Hf2PdZn (P4/mmm) by MACE-MPA-0 (machine-learned potential) → Hill-averaged shear modulus G_H 42.25 GPa, E_VRH 113.1 GPa, second-order elastic constant C11 147.9 GPa, second-order elastic constant C12 109.8 GPa, second-order elastic constant C13 98.53 GPa, second-order elastic constant C33 145.4 GPa
hexagonal C₂HfSi (P6₃mc, No. 186) by MACE-MPA-0+D3(BJ) (machine-learned potential) → Hill-averaged shear modulus G_H 18.80 GPa, E_VRH 54.38 GPa, second-order elastic constant C11 218.6 GPa, second-order elastic constant C12 143.4 GPa, second-order elastic constant C13 120.0 GPa, second-order elastic constant C33 321.0 GPa
tetragonal Ag₂AlCu (P4/mmm, No. 123) by PET-OMAD-S (machine-learned potential) → Hill-averaged shear modulus G_H 35.75 GPa, E_VRH 97.50 GPa, second-order elastic constant C11 144.6 GPa, second-order elastic constant C12 109.2 GPa, second-order elastic constant C13 107.6 GPa, second-order elastic constant C33 136.7 GPa
monoclinic Cd₃S₂Te₂Zn (Pm, No. 6) by PET-MAD-S 1.6 (machine-learned potential) → Hill-averaged shear modulus G_H 17.29 GPa, E_VRH 46.42 GPa, highest Gamma-point phonon wavenumber of the calculated cell 272.7 1/cm, Poisson's ratio from the Hill-averaged bulk and shear moduli 0.342, speed of sound (longitudinal, polycrystalline) 3.697 km s⁻¹, transverse elastic wave velocity in the polycrystal 1.811 km s⁻¹
hexagonal BiO₆Sc₂Y (P6̄m2, No. 187), (2,2) superlattice by MACE-MPA-0 (machine-learned potential) → Hill-averaged shear modulus G_H 55.92 GPa, E_VRH 147.3 GPa, Poisson's ratio from the Hill-averaged bulk and shear moduli 0.317, speed of sound (longitudinal, polycrystalline) 6.107 km s⁻¹, transverse elastic wave velocity in the polycrystal 3.162 km s⁻¹, θ_D from elastic constants 433.5 K
orthorhombic GeHf₂O₈Si (Cmmm, No. 65), (1,1) superlattice by SevenNet-l3i5 (machine-learned potential) → Hill-averaged shear modulus G_H 118.4 GPa, E_VRH 301.8 GPa, Poisson's ratio from the Hill-averaged bulk and shear moduli 0.275, speed of sound (longitudinal, polycrystalline) 7.114 km s⁻¹, transverse elastic wave velocity in the polycrystal 3.964 km s⁻¹, θ_D from elastic constants 595.2 K
hexagonal N₃Ta₂V (P6̄, No. 174) by SevenNet-0 (machine-learned potential) → Hill-averaged shear modulus G_H 56.60 GPa, E_VRH 158.7 GPa, second-order elastic constant C11 297.5 GPa, second-order elastic constant C12 235.2 GPa, second-order elastic constant C13 229.6 GPa, second-order elastic constant C33 523.9 GPa
ZrNbCN (P4mm), 2 + 2 superlattice by PET-OMAD-S (machine-learned potential) → Hill-averaged shear modulus G_H 145.3 GPa, E_VRH 364.8 GPa
orthorhombic AgAuCo₂Fe₄ (Pmmm, No. 47), (1,1) superlattice by PET-OMat-S (machine-learned potential) → Hill-averaged shear modulus G_H 48.95 GPa, E_VRH 128.6 GPa
tetragonal Co₂FeNi (P4/mmm, No. 123) by MACE-MPA-0 (machine-learned potential) → Hill-averaged shear modulus G_H 78.97 GPa, E_VRH 205.9 GPa, second-order elastic constant C11 241.3 GPa, second-order elastic constant C12 154.2 GPa, second-order elastic constant C13 143.8 GPa, second-order elastic constant C33 211.7 GPa
monoclinic AsNb₂P₃Ta₂ (Cm, No. 8), (1,1) superlattice by MACE-MPA-0 (machine-learned potential) → Hill-averaged shear modulus G_H 117.8 GPa, E_VRH 297.2 GPa, highest Gamma-point phonon wavenumber of the calculated cell 325.5 1/cm, Poisson's ratio from the Hill-averaged bulk and shear moduli 0.262, speed of sound (longitudinal, polycrystalline) 6.262 km s⁻¹, transverse elastic wave velocity in the polycrystal 3.559 km s⁻¹
Mg4SiGe (P4/nmm), 2 + 2 superlattice by PET-MAD-S 1.6 (machine-learned potential) → Hill-averaged shear modulus G_H 47.54 GPa, E_VRH 112.1 GPa, Poisson's ratio from the Hill-averaged bulk and shear moduli 0.179, speed of sound (longitudinal, polycrystalline) 6.878 km s⁻¹, transverse elastic wave velocity in the polycrystal 4.300 km s⁻¹, θ_D from elastic constants 508.7 K
NiPtPd2Si4 (Pm), 1 + 1 superlattice by MACE-MPA-0 (machine-learned potential) → Hill-averaged shear modulus G_H 65.42 GPa, E_VRH 172.1 GPa, highest Gamma-point phonon wavenumber of the calculated cell 373.6 1/cm
SrLaPd4Ge4 (Pmmn), 2 + 2 superlattice by PET-OMat-S (machine-learned potential) → Hill-averaged shear modulus G_H 30.09 GPa, E_VRH 80.74 GPa, Poisson's ratio from the Hill-averaged bulk and shear moduli 0.342, speed of sound (longitudinal, polycrystalline) 4.009 km s⁻¹, transverse elastic wave velocity in the polycrystal 1.966 km s⁻¹, θ_D from elastic constants 241.7 K
monoclinic HfNbSi₈TiV (Cm, No. 8), (1,1) superlattice by SevenNet-l3i5 (machine-learned potential) → Hill-averaged shear modulus G_H 62.21 GPa, E_VRH 165.2 GPa, highest Gamma-point phonon wavenumber of the calculated cell 446.9 1/cm
tetragonal IrNiRu₂ (I4/mmm, No. 139) by MACE-MPA-0 (machine-learned potential) → Hill-averaged shear modulus G_H 168.6 GPa, E_VRH 429.0 GPa, second-order elastic constant C11 474.5 GPa, second-order elastic constant C12 220.7 GPa, second-order elastic constant C13 234.6 GPa, second-order elastic constant C33 494.9 GPa